DFT results

MS2 predicts that TiS (space group P63/mmc) (+1% uniaxial strain along [0001], other dimensions held) has a D(E) averaged from about 0.2 eV below to about 0.2 eV above EF of 0.534 states/eV per atom and an average Fermi velocity of 2.716 10⁵ m/s.